Formula & System & Functional & Remark & Nuclear quadrupole coupling constant C_Q of ⁷¹Ga [MHz] \\
\hline
amorphous InGaZnO$_{4}$ & Ga atom (bonded to 5 O; 3.92 Å from the defect) at an O vacancy (charge 0; the missing O was bonded to 1 Ga and 2 Zn; nearest metals Ga at 1.5 Å, Zn at 1.5 Å, Zn at 2.2 Å, Ga at 3.2 Å and Ga at 3.6 Å) & LAK on r2SCAN geometries & such values missed their lab check; a learned potential made the glass & 21.1 \\
amorphous Ga$_{2}$O$_{3}$ & Ga atom (bonded to 4 O and 1 H; to 4 O without the defect; 1.65 Å from the defect) at interstitial H (charge -1; as H on metal; nearest metals Ga at 1.6 Å, Ga at 1.7 Å, Ga at 2.5 Å, Ga at 2.6 Å and Ga at 3.2 Å) & HSE06 on r2SCAN geometries & such values missed their lab check; a learned potential made the glass; usually not the lowest form at this charge & -16.3 \\